Calculated properties

Formula; System; Method; Atoms-in-molecules (AIM) charge of one indium atom 4.3 Å from the defect's center [e]; Atoms-in-molecules (AIM) charge of one indium atom 5.6 Å from the defect's center [e]
c-In2O3; complex of interstitial fluorine and a tin substitutional on indium, charge state 0, at the In site with 6 O neighbors at 2.18 Å; DFT (r2SCAN); 1.98; 1.94